Calculated properties

At the DFT (PBEsol) level, In3Ga2Al2As7 in R3m, rhombohedral (on the lattice of In3Ga2Al2Sb7) shows a lowest zone-center optical phonon frequency (negative if imaginary) of 28.22 cm⁻¹.
According to rVV10, TiSn2Se6 in P-31m, trigonal (on the lattice of TiSn2S6) has a lowest zone-center optical phonon frequency (negative if imaginary) of -48.60 cm⁻¹.
According to SevenNet-l3i5 (machine-learned potential), LuAuF6 in R-3, rhombohedral (on the lattice of YAuF6) (remark: doubtful: it relaxed to a cell whose proportions differ from the given one's by over 8%) has a lowest zone-center optical phonon frequency (negative if imaginary) of -96.07 cm⁻¹.
According to PET-MAD-S 1.6 (machine-learned potential), Ga6AlSb7 in R3m has a lowest zone-center optical phonon frequency (negative if imaginary) of 25.23 cm⁻¹, an average κL at 300 K of 33.44 W/m-K, a lattice thermal conductivity κ⊥ (normal to c) at 300 K of 35.45 W/m-K, a lattice thermal conductivity parallel to c (300 K) of 29.42 W/m-K and a mean κ_lat of the monoisotopic crystal at T = 300 K of 34.13 W/m-K.
At the DFT (PBEsol) level, MgZn4Se3Te2 in Cm, monoclinic (-1% biaxial strain in the (001) plane) shows a lowest zone-center optical phonon frequency (negative if imaginary) of 45.14 cm⁻¹.
At the SevenNet-l3i5 (machine-learned potential) level, Mg2RuPtCu4 in I4/mmm, tetragonal shows a lowest zone-center optical phonon frequency (negative if imaginary) of 26.85 cm⁻¹.
According to DFT (PBEsol), Hf6PtAl2 in P-62m, hexagonal (at 4 GPa) has a lowest zone-center optical phonon frequency (negative if imaginary) of 83.83 cm⁻¹.
According to PBEsol+D4, infinite-layer CaCuO2 has a lowest zone-center optical phonon frequency (negative if imaginary) of 124.3 cm⁻¹.
According to SevenNet-0 (machine-learned potential), Ag2HgGeS3Te in Cm (+1.5% biaxial strain in the (001) plane) has a lowest zone-center optical phonon frequency (negative if imaginary) of 22.34 cm⁻¹.
At the AM05 level, Ba4O3 in P-43m, cubic shows a lowest zone-center optical phonon frequency (negative if imaginary) of 79.60 cm⁻¹.
According to rVV10, FeC4O4 in Ibam, orthorhombic (on the lattice of RuC4O4) has a lowest zone-center optical phonon frequency (negative if imaginary) of 23.70 cm⁻¹.
At the r2SCAN meta-GGA level, ordered Hf0.75Zr0.25O2 in P2/m, monoclinic shows a lowest zone-center optical phonon frequency (negative if imaginary) of 79.99 cm⁻¹, an average κL at 300 K of 17.37 W/m-K and a mean κ_lat of the monoisotopic crystal at T = 300 K of 17.50 W/m-K.